Simulation summary

At the DFT-HSE06 level, Ga_Si–Ge_Si in alpha-quartz SiO2 (P3221) (charge +1, spin 1, about C1 symmetry, nucleus: O with 1 Ge at 1.83 Å and 1 Ga at 1.95 Å, with the most spin) shows a ¹⁷O A-tensor eigenvalue of smallest magnitude of 41.1 MHz, an oxygen-17 hyperfine interaction tensor eigenvalue with the middle absolute value of 42.9 MHz, a ¹⁷O A-tensor eigenvalue of largest magnitude of -157 MHz and a core correction A_1c to the ¹⁷O Fermi-contact hyperfine coupling of 56.4 MHz.

According to PBEsol ΔSCF on r2SCAN+rVV10 geometries, a C atom (in CH3; bonded to 3 H, and to Al of the surface) of reacted InMe3 (split into C2H6In (on O) and CH3 (on Al)) on bare amorphous Al2O3 (coverage 0.90 per nm²) (remark: its lab check passed, but had no case like this; one small patch, and a learned potential made the glass; other products may be lower) has a C 1s core ionization energy (relative to the vacuum level of the surface with no adsorbate, calibrated using one experimental peak) of 289.07 eV.

At the r2SCAN ΔSCF on r2SCAN+rVV10 geometries level, a C atom (bonded to 3 H and B, and to Hf of the surface) of intact adsorbed BMe3 on OH-terminated m-HfO2(-111) (terminal OH: 2.3 nm⁻², bridging OH: 2.3 nm⁻²) (coverage 0.76 × 10¹⁴ cm⁻²) (remark: not checked against measurements) shows a core-level C 1s binding-energy shift (relative to C bonded to 3 H and B in gaseous BMe3) of -1.75 eV, an initial-state part of the C 1s shift (relative to C bonded to 3 H and B in gaseous BMe3) of -0.19 eV and a final-state (screening) part of the C 1s shift (relative to C bonded to 3 H and B in gaseous BMe3) of -1.56 eV.

At the r2SCAN on r2SCAN+rVV10 geometries level, a Mo atom (bonded to 6 C, and to 4 Mo of the surface) of intact adsorbed Mo(C6H6)2 on bare Mo(110) surface (coverage 0.89 × 10¹⁴ cm⁻²) (remark: partly dissociated, with a bond stretched by over 18%) shows a ground-state Bader charge of Mo of 0.79 e, a Mo Bader charge (core-hole state, incl. hole charge) of 0.35 e and a screening electrons gained by the adsorbate with the core hole (Bader count, which overstates charge transfer) of 1.16.